Computed values

Q: What does r2SCAN give for As1 Cl1 O4 Y4 [P2/m]?
A: The calculated energy band gap is 1.25 eV.

Q: What does PBE give for Ni1 Pt2 Si2 V1 [Pmc2_1] (in the VCo2NiSi2 lattice)?
A: The net magnetic moment μ is 0.13 Bohr magnetons per atom.

Task: estimate the r2SCAN result for N3 Sc2 Y1 [Cmcm] (uniaxial strain ε = -2.25% along [010]).
Answer: CBM effective mass 0.40 m₀

Task: estimate the PBEsol result for C1 K1 P1 Ti2 [P4mm] (-0.75% (110) biaxial strain).
Answer: lowest zone-center optical phonon frequency (negative if imaginary) 86.14 cm⁻¹

Q: What does HSE06@PBE give for LaAgZnAs2 [P3m1]?
A: The calculated smallest valence-to-conduction band gap at the same k-point is 0.671 eV.

Task: estimate the MACE-MPA-0 (machine-learned potential) result for ordered Zn0.5Hg0.5Se0.5Te0.5 [R3m].
Answer: lowest zone-center optical phonon frequency (negative if imaginary) 32.46 cm⁻¹

Q: What does PBE give for Hf2 Mo1 N3 [P-3m1]?
A: The mass density is 12.22 g/cm^3, the nearest-neighbor distance averaged over all atoms is 2.222 Å, the lattice parameter along the a axis is 3.202 Å, the unit-cell parameter c is 7.578 Å and the average distance from the Mo site to its 6 nearest neighbors is 2.227 Å.

Task: estimate the PBEsol result for ordered Hf0.75Zr0.25O2 [P1] (shear strain of +1.5% between the [010] and [001] directions) (remark: doubtful).
Answer: directional harmonic mean hole mass ⟨1/m_h*⟩⁻¹ 2.622 m₀

Q: What does PBE give for ordered Mg0.25Zn0.75S [Pmm2] (+1% (001) biaxial strain)?
A: The CBM effective mass is 0.19 m₀.

Task: estimate the PET-OMAD-S (machine-learned potential) result for Hf1 N3 Ti1 Zr1 [P3m1].
Answer: second-order elastic constant C44 187.1 GPa, Poisson's ratio from the Hill-averaged bulk and shear moduli 0.260, longitudinal wave speed c_L in a polycrystal 6.904 km/s, transverse wave speed c_T in a polycrystalline solid 3.935 km/s and θ_D^el 588.2 K

Task: estimate the PBE result for B1 Fe1 V1 [Pmma].
Answer: formation energy per atom -0.57 eV atom⁻¹

Q: What does PBEsol give for C2 Si1 Ti1 [Cm]?
A: The formation energy per atom is -0.08 eV atom⁻¹.